Calculated properties

DFT (r2SCAN) gives ordered Hg0.5Zn0.5SnTe2 (space group C2/m) a N(E) within ~0.2 eV of EF of 0.386 states/eV per atom.

WC gives Au2Ge2BiSb (space group Pm) (-1% uniaxial strain along [001]) a N(E) within ~0.2 eV of EF of 0.448 states/eV per atom.

mBEEF predicts that Cu3Sn (space group Pm-3m) has a N(E) within ~0.2 eV of EF of 0.272 states/eV per atom and a mean Fermi velocity ⟨vF⟩ of 11.13 10⁵ m/s.

rev-vdW-DF2 gives NiY2Zn (space group Amm2) a N(E) within ~0.2 eV of EF of 0.905 states/eV per atom and a mean Fermi velocity ⟨vF⟩ of 2.717 10⁵ m/s.

rVV10 gives RbKHgP (space group P63mc) a N(E) within ~0.2 eV of EF of 0.729 states/eV per atom.

BLYP predicts that MnFe2Co3 (space group P4/mmm) (+1.2% biaxial strain in the (110) plane) has a N(E) within ~0.2 eV of EF of 0.444 states/eV per atom, a near-EF spin polarization of -10.91 % and a maximum local spin moment of 3.197 Bohr magnetons.

hybrid DFT (HSE06) gives In3La (space group I4/mmm) a N(E) within ~0.2 eV of EF of 0.605 states/eV per atom and a mean Fermi velocity ⟨vF⟩ of 6.331 10⁵ m/s.

DFT (LDA) predicts that BiIn (space group F-43m) has a N(E) within ~0.2 eV of EF of 0.123 states/eV per atom.

DFT (PBEsol) predicts that Cu2GePd3 (space group Cmmm) (-3% strain along [010], no Poisson relaxation) has a N(E) within ~0.2 eV of EF of 0.249 states/eV per atom, a strain energy of 9.940 meV per atom and an applied uniaxial stress (σ > 0 for tension) of -8.255 GPa.

HISS predicts that ClN2Sr2 (space group C2/c) ((001) biaxial strain, ε = -1%) has a N(E) within ~0.2 eV of EF of 0.117 states/eV per atom, a strain energy of 1.038 meV per atom and an avg. in-plane stress (+ = tension) of -0.960 GPa.

AM05 gives Mg5Y (space group Cmmm) (strained +1.2% in shear between [001] and [100]) a N(E) within ~0.2 eV of EF of 0.605 states/eV per atom.

DFT (LDA) predicts that IrGe (space group P63/mmc) has a N(E) within ~0.2 eV of EF of 0.351 states/eV per atom, a mean Fermi velocity ⟨vF⟩ of 8.476 10⁵ m/s, an arithmetic mean of the Voigt and Reuss shear moduli of 76.21 GPa, an E_VRH of 205.1 GPa, a C11 of 265.7 GPa and a C12 of 193.5 GPa.

SOGGA11 gives Cd4SSe2Te (space group R3m) a N(E) within ~0.2 eV of EF of 0.122 states/eV per atom.

hybrid DFT (HSE06) gives NTiZr2 (space group Immm) (lattice fixed to that of HfZr2N) a N(E) within ~0.2 eV of EF of 0.419 states/eV per atom and a mean Fermi velocity ⟨vF⟩ of 4.095 10⁵ m/s.

DFT (LDA) predicts that B2 AlRu (space group Pm-3m) (strained +4.5% in shear between [001] and [110]) has a N(E) within ~0.2 eV of EF of 0.754 states/eV per atom, a mean Fermi velocity ⟨vF⟩ of 5.763 10⁵ m/s, a strain energy of 11.50 meV per atom and a σ_shear of 6.331 GPa.

hybrid DFT (HSE06) predicts that Au2Ca (space group Imma) has a N(E) within ~0.2 eV of EF of 0.272 states/eV per atom.